DFT results

When a (010)-oriented surface of GaPt$_3$Fe (space group C2/c, no. 15) (21.7 Å thick layer) is calculated with r2SCAN, the vacuum work function is 5.27 eV. When a (101)-oriented surface of CuRh$_5$ (space group P4/mmm, no. 123) (7.8 Å thick layer) is calculated with r²SCAN+SOC, the vacuum work function is 4.60 eV.